Computed values

| compound | symmetry | case | method | remark | result |
|---|---|---|---|---|---|
| monoclinic HfO2 | P21/c | Ba on Hf's site next to Zr on Hf's site, charge -2, atom: O with 1 Zr at 1.93 Å, 1 Hf at 2.05 Å and 1 Ba at 2.40 Å, 1.9 Å from the defect | PBEsol ΔSCF on r2SCAN geometries | such values missed their lab check | O 1s core-level shift relative to the same site in the perfect crystal -0.99 eV; ΔEB(O 1s) relative to the perfect-crystal O site average -1.23 eV |
| product complex of the gas-phase protolysis Ir(acac)(CO)2 + CH3SH → Ir(CH3S)(CO)2 + Hacac | - | singlet; Hacac: acetylacetone (enol), acac: acetylacetonate | PBE0-D3(BJ)//ωB97X-D3(BJ) | not checked against measurements | ΔH(298 K) relative to separated reactants -16.0 kJ/mol |
| gas-phase dissociation PMe2(SiMe3) → PMe(SiMe3) + CH3 | - | - | B2GP-PLYP-D3(BJ)//ωB97X-D3(BJ) | not checked against measurements | BDE(0 K) 2.96 eV |
| single Br atom on free-standing monolayer hexagonal BN with a one-ring nanopore of six missing atoms, rimmed by 6 atoms each with one H | - | - | rev-vdW-DF2 on r2SCAN+rVV10 geometries | r2SCAN+rVV10 missed the one such barrier measured; partly strain, at r2SCAN+rVV10's lattice constant | ΔE from the free atom to the saddle point for through-sheet diffusion 0.54 eV; saddle-point energy for passage through the sheet, referenced to ½ Br2 1.77 eV; energy relative to an adatom on the pristine sheet, at the transition state for passing through 1.12 eV |
| polar orthorhombic (Pca21) Hf0.5Zr0.5O2 with Sc on 12.5% of the cation sites and Mo on 6.25% of the cation sites | - | zero external stress, random alloy modelled by one Hf13Zr13Sc4Mo2O64 SQS | LDA | not checked against measurements | K_VRH 206 GPa; shear modulus (Voigt–Reuss–Hill average) 105 GPa |
| surface step chd* → cyclo[CH2CHCHCHCHCH]* + H* on the Mo(110) surface carrying 10.7 preadsorbed CO per nm² | - | 1.12 nm² cell, chd: 1,3-cyclohexadiene | r2SCAN+rVV10//rev-vdW-DF2 | the same calculation in rev-vdW-DF2 missed its lab check on clean surfaces' barriers; the top lies below the separated reactants or products | activation energy from the adsorbed reactant -0.03 eV |
| gaseous Te(SiMe3)F | - | name: fluoro(trimethylsilyl)tellurium | G0W0@ωB97X-D3(BJ)//ωB97X-D3(BJ) | not checked against measurements | ionisation energy of occupied level 8, counted from the highest, degenerate levels grouped 14.4 eV; ionisation energy of occupied level 9, counted from the highest, degenerate levels grouped 14.7 eV; ionisation energy of occupied level 10, counted from the highest, degenerate levels grouped 14.8 eV; ionisation energy of occupied level 11, counted from the highest, degenerate levels grouped 15.0 eV; ionisation energy of occupied level 12, counted from the highest, degenerate levels grouped 16.0 eV; ionisation energy of occupied level 13, counted from the highest, degenerate levels grouped 19.6 eV |
| the gas-phase dissociation CoMe(CO)3 → Co(CO)3 + CH3 | - | - | CCSD(T)//ωB97X-D3(BJ) | not checked against measurements; some of this molecule's thresholds have a large triples correction; a ground state's spin is unsure; spin-contaminated | BDE(0 K) 2.14 eV |
| 3C-SiC | F-43m, No. 216 | phosphorus-hydrogen pair (P_Si–H_i), 3C structure, 0 charge state, C3v site symmetry | r²SCAN | the defect has a further local mode, which wasn't calculated | P–H bond length at the defect 1.750 Å; net integrated spin magnetization 0 Bohr magnetons |
| α-Al2O3(0001) hydroxylated to 15.3 bridging OH/nm² | - | reaction O-H* + ZrBr4 → O-ZrBr3* + HBr (first ligand exchange), computational cell spanning 1.37 nm^2 | rev-vdW-DF2//r2SCAN+rVV10 | not checked against measurements | ΔE_ads of the pre-reaction complex (negative when bound) -2.56 eV; energy of the separated products relative to the separated reactants -1.22 eV; E_rxn at the preferred site among those considered (non-interacting reactants to non-interacting products) -1.70 eV |
| GaP | - | cadmium-cadmium pair (Cd_Ga–Cd_Ga), charge -1, spin 1/2, about C2v symmetry, nucleus: P with 4 Ga at 2.36 to 2.37 Å, 7.72 Å from the atom with the most spin, mean of 2 alike | HSE06 | the isotropic part lacks core polarization | smallest-magnitude principal value of the ³¹P hyperfine tensor 2.95 MHz; middle principal phosphorus-31 HFC value by magnitude 3.45 MHz; strongest principal phosphorus-31 hyperfine coupling 36.5 MHz |
| ligand-exchange pathway from NbBr5 + SiCl4 to NbBr4Cl + SiBrCl3 in the gas phase | - | - | transition-state theory with Eckart tunneling on ωB97M-V//ωB97X-D3(BJ) | not checked against measurements | log10 of the bimolecular rate constant in cm³/(molecule·s) at 100 °C (high-pressure limit) -29.0; log10 of the bimolecular rate constant in cm³/(molecule·s) at 200 °C (high-pressure limit) -26.1; log10 of the bimolecular rate constant in cm³/(molecule·s) at 300 °C (high-pressure limit) -24.2; log10 of the bimolecular rate constant in cm³/(molecule·s) at 400 °C (high-pressure limit) -22.8 |
| Si(110) surface with all other sites capped by H | - | band of the bend of SiH bonded to three Si (4 modes per cell) beside the reacting site before the step Ge2H6(g) → GeH3* + GeH3* (at two bonded surface atoms (bare Ge and bare Ge)), slab model with a cell area of 1.3 nm² | r2SCAN+rVV10 | not checked against measurements | IR intensity per cell from the dynamic dipole normal to the surface 2.3 km/mol |
| InGaZnO4 | P2/m, No. 10 | hafnium-vacancy pair (Hf_In–V_Ga), cation-ordered model, 6-fold O-coordinated In site, mean neighbour distance 2.19 Å, spin moment 1 μB at charge -1 and 0 μB at charge -2 | HISS | such values missed their lab check | PL FWHM (0 K, hole capture, initial charge -2) 0.48 eV |
| amorphous InGaZnO_x (In/Ga/Zn molar ratio 3/2/1) | - | O atom (neighbours Ga at 1.86 Å (which has 4 O), Ga at 2.02 Å (5 O), In at 2.12 Å (6 O), In at 2.18 Å (6 O)), non-defective cell, melt-quench realization 5, spectrum broadened by 1 eV, photon energies calibrated using the experimental ZnO peak | r2SCAN with a full core hole | not checked against measurements; a learned potential made the glass | oxygen K-edge photoabsorption cross section at peak 1 of 2 1.24 Mb; peak absorption cross section at the oxygen K edge (2nd peak out of 2) 0.76 Mb |
| sellaite (MgF2) | - | tungsten interstitial defect | r2SCAN with HSE06 band edges | a lower state may be missing; spin-orbit coupling matters here, and is left out; less sure for a partly filled d or f shell; an unsure finite-size correction; the carriers may be the host's own; a charge may not be stable; the host's gap may be too narrow | (5+/4+) thermodynamic transition level above the valence band edge 1.31 eV; (5+/4+) thermodynamic transition level below the conduction band edge 8.16 eV |